{"formula": "In3O", "sg": "#164", "case": "spin-orbit: if heavy", "xc": "isotropic Eliashberg theory in r2SCAN", "superconducting temperature by isotropic Eliashberg theory [K]": 6.0}
{"formula": "Hf2ZrTi2N5", "sg": "I4/mmm", "case": "spin-orbit: if heavy", "xc": "Eliashberg theory (on r2SCAN's linear response, with PBEsol's spin-orbit correction)", "superconducting temperature by isotropic Eliashberg theory [K]": 16.9, "superconducting temperature by anisotropic Eliashberg theory in r2SCAN, with any correction for spin-orbit coupling [K]": 18.4, "electron-phonon coupling λ": 1.15, "logarithmic mean energy of the phonons that couple in r2SCAN, with any correction for spin-orbit coupling [meV]": 19.9, "Sommerfeld coefficient γ in r2SCAN, with any correction for spin-orbit coupling [mJ/(mol K²)]": 20.19, "London penetration depth without defects in r2SCAN, with any correction for spin-orbit coupling [nm]": 40}
{"formula": "ordered Hf0.5Zr0.5N", "sg": "#141", "xc": "isotropic Eliashberg theory in r2SCAN", "superconducting temperature by isotropic Eliashberg theory [K]": 12.4}
{"formula": "Al3Ti4N7", "sg": "#156", "case": "spin-orbit: if heavy", "xc": "isotropic Eliashberg theory in r2SCAN", "superconducting temperature by isotropic Eliashberg theory [K]": 19.2}